Calculated properties

Calculations on rock salt AgBr (Fm-3m) (+1% biaxial strain in the (111) plane) with PW91 yield a wavenumber of the lowest-lying optical phonon at the Brillouin zone centre (negative if imaginary) of 66.54 cm-1. Calculations on InTe (Fm-3m) (-3% uniaxial strain along [001]) with r2SCAN meta-GGA yield a wavenumber of the lowest-lying optical phonon at the Brillouin zone centre (negative if imaginary) of 65.21 cm-1. Calculations on Cr<sub>2</sub>Tl (I4/mmm) (+1% uniaxial strain along [001]) with SevenNet-0 (machine-learned potential) yield a wavenumber of the lowest-lying optical phonon at the Brillouin zone centre (negative if imaginary) of 83.40 cm-1. Calculations on In<sub>2</sub>GaAs<sub>3</sub> (Imm2) with PET-OMAD-S (machine-learned potential) yield a wavenumber of the lowest-lying optical phonon at the Brillouin zone centre (negative if imaginary) of 49.47 cm-1.